Calculated properties

PW91 gives a neutral Ge-site vacancy (VGe) (next to 2 Ge and 2 Sn) in ordered Si0.5Ge0.375Sn0.125 (#25) (32-atom cell) a calculated energy of the lowest unoccupied state relative to the highest occupied state of 0.000 eV.

DFT (PBEsol) predicts that Sb4Te5Se (P1) has a calculated energy of the lowest unoccupied state relative to the highest occupied state of 0.158 eV.